Calculated properties

2nd Si-N scission intermediate (Si nitride model cluster: Si(NH₂)₃-NHSiH₃, etching species: H₂F₃⁻, solvent: water), 3 further explicit waters, etchant at 1 mol/L, associative path; at this point: adduct
functional: B3LYP-D4/C-PCM
Si–N distance to the leaving group: 1.860 Å
d(Si–F) of the new bond: 1.717 Å
entering group–reaction centre–leaving group bond angle: 89 °

organosilicate glass (SiCOH) with CH3/Si = 2/3 (Si₂₇C₁₈O₄₅H₅₄ model), one Kr atom, guest in the most stable position of one cell, its centre 2.64 Å from the nearest atom of the empty glass, nearest guest–host pair Kr–H at 2.87 Å
functional: r2SCAN+rVV10
remark: not checked against measurements; the glass is a bond-switching model
incorporation energy E_inc (free-gas reference, negative means bound): -0.16 eV
zero-point energy (ZPE) contribution to the energy of solution: 0.01 eV

oxygen interstitial in an amorphous HfO₂ capacitor stack with TiN(001) electrodes and 5.2 additional O atoms per nm², d = 1.8 Å from the electrode's outermost plane, interface 2, 8.6×10¹³ cm^-2
functional: HSE06
remark: one site in one model; the defect moves or rebonds away from this site; includes a wider rearrangement of the stack; not checked against measurements
defect formation energy, EF set by the metal electrode, μ from the total energy of the O₂ molecule: -1.50 eV

copper (Cu) in Fm3̄m, #225, interstitial C paired with interstitial O, 3.75 Å pair in a 108-site cell, first shells of 6 Cu for C and 6 Cu for O, 1 host atom common to both
functional: r²SCAN
remark: not checked against measurements
pair binding energy (positive when binding is favorable): 0.117 eV

amorphous InGaZnO4 of low density (5.53 g/cm³), In atom (neighbours O at 2.03, 2.10, 2.13 and 2.18 Å; H at 1.94 Å; nearest metal In at 3.21 Å; 1.94 Å from the defect) at an O vacancy holding one H (charge -1; as H on metal; the missing O was bonded to 3 In and 1 Zn; nearest metals In at 1.7 Å, Zn at 2.0 Å, In at 2.5 Å, In at 2.7 Å and In at 2.8 Å)
functional: r2SCAN ΔSCF
remark: not checked against measurements; a learned potential made the glass; it may ionize in a larger cell; metals trap two of the electrons, and in HSE06 such forms are almost never as stable as charge +1; without the cell's charged background, about 0.2 eV higher per unit of positive charge
indium 3d core-level binding energy minus its mean value in the film without defects: -0.20 eV

formation of SiH₃(NH₂) and Si(OH)₃(NH₂) from Si(OH)₂(NH₂)(NHSiH₃) and H₂O in aqueous solution, 1 mol dm⁻³ in pure water, undissociated forms, no explicit solvent
functional: ωB97M-V/C-PCM//B3LYP-D4
remark: checked against only a few measurements
ΔG at 25 °C: -43.2 kJ/mol

ZrO₂ in the tetragonal P42/nmc structure with Cd replacing 9.38% of the cations, charge-balanced by vacancies on 4.69% of the O sites, fully relaxed, single Zr₂₉Cd₃O₆₁ SQS
functional: HSE06 on r2SCAN+rVV10 geometries
remark: not checked against measurements; the tetragonal cell is distorted, and is tetragonal only on average
theoretical Eg (counting any defect levels): 4.9 eV

shorted metal-ferroelectric-metal structure of Pca2_1 HfO₂(001) with Nb(110) as top and bottom electrodes, 8 cation monolayers, bcc niobium epitaxially strained to the film, atomically sharp interfaces, single domain, P measured from cubic fluorite
functional: RPBE on r2SCAN+rVV10 geometries
remark: the same calculation in r2SCAN+rVV10 missed its lab check; includes any change in the interface's bonding
Φn(P away from electrode) − Φn(P toward electrode): -0.23 eV

gaseous W(CO)(PH3)⁻, doublet, anion of: carbonyl(phosphine)tungsten
functional: ωB97X-D3(BJ)
net atomic charge of tungsten in the Hirshfeld scheme: -0.43 e
Hirshfeld (stockholder) charge of bound CO: -0.48 e
phosphine ligand charge (Hirshfeld): -0.09 e
Hirshfeld spin on W: 0.85
sum of Hirshfeld spin populations on C and O of the carbonyl ligand: 0.03
Hirshfeld spin population of the coordinated phosphine: 0.11

4H-silicon carbide, Pt_Si, at the 2b position with 4 carbon neighbors averaging 1.89 Å away, atoms exchanged with the elements in their pure form
functional: HSE06
remark: a hybrid suits this metal reservoir poorly; not checked against measurements
defect formation enthalpy with the Fermi energy at midgap: 5.40 eV
ground-state defect charge for EF − EV = Eg/2: 0.00 e
defect formation energy ΔHD,q (q = +2, EF = EV): 3.64 eV
defect formation energy ΔHD,q (q = +1, EF = EV): 4.25 eV
defect formation energy ΔHD,q (q = 0, EF = EV): 5.40 eV
defect formation energy ΔHD,q (q = -1, EF = EV): 7.08 eV

interstitial O near the interface of HfO₂/SiO₂ on Si(001), 0.8 Å into the Si from interface 1, the upper (001) face of Si against SiO2, bonded to 2 Si at charge 0
functional: TASK
remark: one site in one model; shallow levels aren't counted
q for all EF within the Si band gap: 0.00 e

isolated Na atom on suspended single-layer h-BN containing a V_B, strained 6% biaxially in tension, relaxed adsorption geometry
functional: r2SCAN+rVV10
atoms-in-molecules (AIM) charge on Na: 0.89 e
site-projected moment of Na (Hirshfeld scheme): 0.01 μB
net spin moment: 2 μB
r_min(Na–N): 2.35 Å

formation of Ru(SiH₃)₂(CO)₄ from Ru(CO)₄ and Si₂H₆ by gas-phase oxidative addition
functional: ωB97X-D3(BJ)
entropy of reaction at 298 K and 1 bar: -173.2 J/(mol K)
reaction zero-point energy change ΔE_ZPE: 11.0 kJ/mol

CF₂ adsorbed on the amorphous SiO₂ surface carrying 4.1 OH per square nanometre, molecular adsorption, coverage 0.69 nm⁻²
functional: r2SCAN+rVV10
remark: one small patch, and a learned potential made the glass; the surface is metastable, as it has a lower form; at best metastable, as a reacted form is lower in r2SCAN+rVV10
net Bader charge of the adsorbate: 0.04 e
change in vacuum level on adsorption: -0.04 eV

HF-modified Si(100) (0.8 HF nm⁻² added to the bare p(2×2) buckled-dimer surface), recoil ejection of F from the surface, single trajectory, topmost F bonded to 1 surface Si atom and given 6.822 eV of kinetic energy along the outward normal, 1.18 nm² supercell, T = 0 K
functional: r2SCAN molecular dynamics
displacement of F along the outward surface normal after 6.76 fs: 0.53 Å
displacement of F along the outward surface normal after 14.83 fs: 1.06 Å
displacement of F along the outward surface normal after 23.83 fs: 1.54 Å
displacement of F along the outward surface normal after 35.83 fs: 2.04 Å
displacement of F along the outward surface normal after 49.33 fs: 2.51 Å

monoclinic hafnium oxide in P2₁/c, #14, (N_O + N_O) complex, charge +1, spin 1/2, on the O site with 3 Hf at a mean 2.08 Å and the O site with 3 Hf at a mean 2.08 Å, about C1 symmetry, nucleus: N with 1 N at 1.36 Å and 3 Hf at 2.19 to 2.20 Å, part of the defect, 1.36 Å from the atom with the most spin
functional: r2SCAN on HSE06 geometries
remark: in a test radical the isotropic part was over 25% off the all-electron value
¹⁴N isotropic hyperfine coupling constant: 10.7 MHz
axial part b of the ¹⁴N hyperfine interaction (A∥ = a_iso + 2b): 12.6 MHz